DFT results

Q: What does revTPSS give for ZnGa in Cmcm?
A: The formation energy from the elements is -0.01 eV atom⁻¹.

Q: What does DFT (r2SCAN) give for FeCo5 in P-62m?
A: The formation energy from the elements is 0.06 eV atom⁻¹.

Task: estimate the DFT (r2SCAN) result for PbNi4O8 in P-1.
Answer: formation energy from the elements -1.02 eV atom⁻¹

Task: estimate the hybrid DFT (HSE06) result for AgBC4N4 in P-43m.
Answer: formation energy from the elements 0.31 eV atom⁻¹

Q: What does DFT (r2SCAN) give for Cs3Au in C2/m?
A: The formation energy from the elements is -0.18 eV atom⁻¹.

Task: estimate the DFT-PBEsol result for Ni3B in Pnma.
Answer: formation energy from the elements -0.30 eV atom⁻¹
When it is measured, the formation enthalpy is -88.9 kJ/mol (orthorhombic, 298 K).

Q: What does DFT (r2SCAN) give for Sr2Mg17H in C2 (no spin)?
A: The formation energy from the elements is -0.06 eV atom⁻¹.

Task: estimate the DFT (r2SCAN) result for AcCuIn4 in Cmcm.
Answer: formation energy from the elements -0.39 eV atom⁻¹

Q: What does DFT (r2SCAN) give for SrLaTa2O3N3 in P1?
A: The formation energy from the elements is -2.42 eV atom⁻¹.

Task: estimate the DFT (r2SCAN) result for ZrNi4P2 in P42/mnm.
Answer: formation energy from the elements -0.85 eV atom⁻¹

Task: estimate the DFT (r2SCAN) result for BaIn2O4 in P21/c.
Answer: formation energy from the elements -2.15 eV atom⁻¹

Task: estimate the DFT (r2SCAN) result for La2Bi in I4/mmm.
Answer: formation energy from the elements -0.92 eV atom⁻¹

Task: estimate the r²SCAN+rVV10 result for Ca2Sb in I4/mmm.
Answer: formation energy from the elements -1.07 eV atom⁻¹

Q: What does DFT (r2SCAN) give for Rh3Pb2Sb in Cmcm?
A: The formation energy from the elements is -0.30 eV atom⁻¹.

Q: What does r²SCAN+rVV10 give for Pd13S2 in P-1?
A: The formation energy from the elements is -0.10 eV atom⁻¹.

Q: What does DFT (r2SCAN) give for Sr2AsBr in R-3m?
A: The formation energy from the elements is -1.85 eV atom⁻¹.